monoclinic CoCa5O6 (C2/m, monoclinic)
functional: r2SCAN+U
remark: without LO-TO splitting
maximum zone-center phonon frequency (no LO-TO splitting): 499 1/cm

monoclinic CdS2O3·2H2O (P21/c, monoclinic)
functional: r2SCAN+rVV10
remark: without LO-TO splitting
maximum zone-center phonon frequency (no LO-TO splitting): 3638 1/cm

Sr3Sn2VO9 (C2/m)
functional: r2SCAN+U
remark: has imaginary modes; without LO-TO splitting
maximum zone-center phonon frequency (no LO-TO splitting): 831 1/cm

hexagonal Al3TmC3 (P63/mmc, hexagonal)
functional: r²SCAN
remark: without LO-TO splitting
maximum zone-center phonon frequency (no LO-TO splitting): 849 1/cm

cubic Cr4MnAgS8 (F-43m, cubic)
functional: r²SCAN
remark: without LO-TO splitting
maximum zone-center phonon frequency (no LO-TO splitting): 385 1/cm

monoclinic Cr5Ba5O14 (C2/m, monoclinic)
functional: r2SCAN+U
remark: has imaginary modes; without LO-TO splitting
maximum zone-center phonon frequency (no LO-TO splitting): 821 1/cm

monoclinic PdP2 (palladium diphosphide) (C2/c, monoclinic)
functional: r²SCAN
remark: without LO-TO splitting
maximum zone-center phonon frequency (no LO-TO splitting): 462 1/cm

Cs2NaErCl6 (Fm-3m)
functional: r2SCAN+rVV10
remark: without LO-TO splitting
maximum zone-center phonon frequency (no LO-TO splitting): 300 1/cm